First-principles data

[r²SCAN+rVV10] pristine AlN(10-10), surface Al atom (bonded to 3 N, and to C of the adsorbate; 0.1 Å above the adsorbate-free surface's top heavy atom; one of 2 alike) beside reacted GaMe3 (split into CH3Ga (on Al and N) and 2 × CH3 (on Al)), adsorbed at an areal density of 1.08/nm² (remark: other products may be lower): minimum Al–N bond length = 1.90 Å, maximum bond distance r_max(Al–N) = 1.95 Å, Al–C(ads) bond length = 1.99 Å